Calculated properties

Q: What does DFT (r2SCAN) give for the (P_Si–H_i) defect complex in beta-N4Si3 (charge 0, Cs symmetry, local vibrational mode: the highest of 3, mainly a stretch of N-H)?
A: The ω_harm is 3644 cm-1, the harmonic LVM frequency ω after D-for-H substitution at the defect is 2658 cm-1 and the harmonic LVM frequency for ¹⁵N instead of ¹⁴N at one nitrogen located 1.00 Å from the defect hydrogen is 3636 cm-1.

Q: What does ωB97X-D3(BJ) give for the transition state of the gas-phase ligand exchange Ir(EtCp)(chd) + AlH3 → IrH(chd) + AlH2(EtCp) (singlet path, step 1 of 2; chd: 1,3-cyclohexadiene)?
A: The Al–C distance (bond formed in the reaction) is 2.25 Å and the MBO of the Al–C bond that forms in the reaction is 0.44.